Computed values

defect pyrochlore W2CsO6, double counting: following, bands: r2scan, kelvin: 600
functional: r²SCAN+DMFT at 600 K with no U on the anions, paramagnetic, with an assumed rate for phonons
paramagnetic-state electrical resistivity at 600 K from dynamical mean-field theory: 431 μΩ-cm
paramagnetic-state thermoelectric power at 600 K from dynamical mean-field theory: -63 uV/K

tetragonal praseodymium manganese silicide (PrMn2Si2) (I4/mmm), j: 0.6, double counting: fixed, bands: r2scan, kelvin: 600
functional: r²SCAN+DMFT at 600 K with J = 0.6 eV and a fixed double counting, paramagnetic, with an assumed rate for phonons
paramagnetic-state electrical resistivity at 600 K from dynamical mean-field theory: 211 μΩ-cm
paramagnetic-state thermoelectric power at 600 K from dynamical mean-field theory: -4 uV/K

orthorhombic intermetallic HfFeAl (Cmcm), j: 1.2, double counting: fixed, bands: r2scan, kelvin: 600
functional: r²SCAN+DMFT at 600 K with J = 1.2 eV and a fixed double counting, paramagnetic, with an assumed rate for phonons
paramagnetic-state electrical resistivity at 600 K from dynamical mean-field theory: 123 μΩ-cm
paramagnetic-state thermoelectric power at 600 K from dynamical mean-field theory: -1 uV/K

Fe2Ga (Pnma)
functional: r²SCAN+DMFT at 600 K with a fixed double counting, paramagnetic, with an assumed rate for phonons
paramagnetic-state electrical resistivity at 600 K from dynamical mean-field theory: 125 μΩ-cm
paramagnetic-state thermoelectric power at 600 K from dynamical mean-field theory: -3 uV/K

cubic intermetallic MnPt7 (Fm-3m), u: 2.0, j: 0.5, double counting: fixed, bands: r2scan, kelvin: 600
functional: r²SCAN+DMFT at 600 K with U = 2 eV, J = 0.5 eV and a fixed double counting, paramagnetic, with an assumed rate for phonons
remark: with mostly assumed scattering
paramagnetic-state electrical resistivity at 600 K from dynamical mean-field theory: 21 μΩ-cm
paramagnetic-state thermoelectric power at 600 K from dynamical mean-field theory: 11 uV/K

L12 GaFe3 (Pm-3m), double counting: fixed, bands: pbesol, kelvin: 600
functional: PBEsol+DMFT at 600 K with a fixed double counting, paramagnetic, with an assumed rate for phonons
paramagnetic-state electrical resistivity at 600 K from dynamical mean-field theory: 101 μΩ-cm
paramagnetic-state thermoelectric power at 600 K from dynamical mean-field theory: -5 uV/K

cubic manganese tin carbide (Mn3SnC) (Pm-3m), j: 0.3, double counting: fixed, bands: r2scan, kelvin: 600
functional: r²SCAN+DMFT at 600 K with J = 0.3 eV and a fixed double counting, paramagnetic, with an assumed rate for phonons
remark: with mostly assumed scattering
paramagnetic-state electrical resistivity at 600 K from dynamical mean-field theory: 141 μΩ-cm

L12 MnNi3 (Pm-3m), j: 1.2, double counting: fixed, bands: r2scan, kelvin: 600
functional: r²SCAN+DMFT at 600 K with J = 1.2 eV and a fixed double counting, paramagnetic, with an assumed rate for phonons
paramagnetic-state electrical resistivity at 600 K from dynamical mean-field theory: 62 μΩ-cm
paramagnetic-state thermoelectric power at 600 K from dynamical mean-field theory: 12.2 uV/K

hexagonal hafnium manganese germanide (Hf2Mn3Ge) (P6_3/mmc), j: 1.05, double counting: fixed, bands: r2scan, kelvin: 600
functional: r²SCAN+DMFT at 600 K with J = 1.05 eV and a fixed double counting, paramagnetic, with an assumed rate for phonons
paramagnetic-state electrical resistivity at 600 K from dynamical mean-field theory: 180 μΩ-cm
paramagnetic-state thermoelectric power at 600 K from dynamical mean-field theory: 1 uV/K

Ba2YReO6 (Fm-3m), j: 0.1, double counting: following, bands: r2scan, kelvin: 600
functional: r²SCAN+DMFT at 600 K with J = 0.1 eV, paramagnetic, with an assumed rate for phonons
paramagnetic-state electrical resistivity at 600 K from dynamical mean-field theory: 461 μΩ-cm

orthorhombic copper iridium oxide (CuIrO4) (Cmmm), double counting: fixed, bands: r2scan, kelvin: 600
functional: r²SCAN+DMFT at 600 K with a fixed double counting, paramagnetic, with an assumed rate for phonons
remark: with mostly assumed scattering
paramagnetic-state electrical resistivity at 600 K from dynamical mean-field theory: 94 μΩ-cm
paramagnetic-state thermoelectric power at 600 K from dynamical mean-field theory: -5.5 uV/K

orthorhombic intermetallic MnFe2Ga3 (Cmmm)
functional: r²SCAN+DMFT at 600 K with a fixed double counting, paramagnetic, with an assumed rate for phonons
paramagnetic-state electrical resistivity at 600 K from dynamical mean-field theory: 159 μΩ-cm

full-Heusler MnNi2Sb
functional: r²SCAN+DMFT at 600 K with a fixed double counting, paramagnetic, with an assumed rate for phonons
paramagnetic-state electrical resistivity at 600 K from dynamical mean-field theory: 117 μΩ-cm
paramagnetic-state thermoelectric power at 600 K from dynamical mean-field theory: 24 uV/K

monoclinic manganese ruthenium germanide (MnRuGe) (C2/m)
functional: r²SCAN+DMFT at 600 K with a fixed double counting, paramagnetic, with an assumed rate for phonons
paramagnetic-state electrical resistivity at 600 K from dynamical mean-field theory: 144 μΩ-cm
paramagnetic-state thermoelectric power at 600 K from dynamical mean-field theory: 4 uV/K

Fe3AlSi2 (P4/mmm)
functional: r²SCAN+DMFT at 600 K with a fixed double counting, paramagnetic, with an assumed rate for phonons
remark: with mostly assumed scattering
paramagnetic-state electrical resistivity at 600 K from dynamical mean-field theory: 28 μΩ-cm
paramagnetic-state thermoelectric power at 600 K from dynamical mean-field theory: -41 uV/K

orthorhombic manganese arsenide (Mn3As) (Cmcm), j: 0.65, double counting: fixed, bands: r2scan, kelvin: 600
functional: r²SCAN+DMFT at 600 K with J = 0.65 eV and a fixed double counting, paramagnetic, with an assumed rate for phonons
paramagnetic-state electrical resistivity at 600 K from dynamical mean-field theory: 198 μΩ-cm
paramagnetic-state thermoelectric power at 600 K from dynamical mean-field theory: 0.6 uV/K

trigonal iron germanide (Fe5Ge) (P-3m1), double counting: fixed, bands: pbesol, kelvin: 600
functional: PBEsol+DMFT at 600 K with a fixed double counting, paramagnetic, with an assumed rate for phonons
paramagnetic-state electrical resistivity at 600 K from dynamical mean-field theory: 130 μΩ-cm
paramagnetic-state thermoelectric power at 600 K from dynamical mean-field theory: -2 uV/K

hexagonal intermetallic Nb2MnFe3 (P6_3/mmc), u: 6.0, j: 1.15, double counting: fixed, bands: r2scan, kelvin: 600
functional: r²SCAN+DMFT at 600 K with U = 6 eV, J = 1.15 eV and a fixed double counting, paramagnetic, with an assumed rate for phonons
paramagnetic-state electrical resistivity at 600 K from dynamical mean-field theory: 104 μΩ-cm
paramagnetic-state thermoelectric power at 600 K from dynamical mean-field theory: -8 uV/K

monoclinic iron boride (Fe5B2) (C2/c), u: 6.6, double counting: fixed, bands: r2scan, kelvin: 600
functional: r²SCAN+DMFT at 600 K with U = 6.6 eV and a fixed double counting, paramagnetic, with an assumed rate for phonons
paramagnetic-state electrical resistivity at 600 K from dynamical mean-field theory: 95 μΩ-cm

Co2FeGa (Fm-3m)
functional: r²SCAN+DMFT at 600 K with a fixed double counting, paramagnetic, with an assumed rate for phonons
paramagnetic-state electrical resistivity at 600 K from dynamical mean-field theory: 201 μΩ-cm
paramagnetic-state thermoelectric power at 600 K from dynamical mean-field theory: -18 uV/K

trigonal manganese iron silicide (MnFeSi) (P-3m1)
functional: r²SCAN+DMFT at 600 K with a fixed double counting, paramagnetic, with an assumed rate for phonons
paramagnetic-state electrical resistivity at 600 K from dynamical mean-field theory: 159 μΩ-cm
paramagnetic-state thermoelectric power at 600 K from dynamical mean-field theory: 5 uV/K

monoclinic Mn4BiHoCa2O12 (Pm), double counting: fixed, bands: pbesol, kelvin: 600
functional: PBEsol+DMFT at 600 K with a fixed double counting, paramagnetic, with an assumed rate for phonons
paramagnetic-state electrical resistivity at 600 K from dynamical mean-field theory: 494 μΩ-cm
paramagnetic-state thermoelectric power at 600 K from dynamical mean-field theory: -15.8 uV/K

Ti2Mn3Ge (P63/mmc), j: 1.25, double counting: fixed, bands: r2scan, kelvin: 600
functional: r²SCAN+DMFT at 600 K with J = 1.25 eV and a fixed double counting, paramagnetic, with an assumed rate for phonons
paramagnetic-state electrical resistivity at 600 K from dynamical mean-field theory: 173 μΩ-cm
paramagnetic-state thermoelectric power at 600 K from dynamical mean-field theory: 2 uV/K

NdFe2Ge2 (I4/mmm), j: 0.4, double counting: fixed, bands: r2scan, kelvin: 600
functional: r²SCAN+DMFT at 600 K with J = 0.4 eV and a fixed double counting, paramagnetic, with an assumed rate for phonons
remark: with mostly assumed scattering
paramagnetic-state electrical resistivity at 600 K from dynamical mean-field theory: 83 μΩ-cm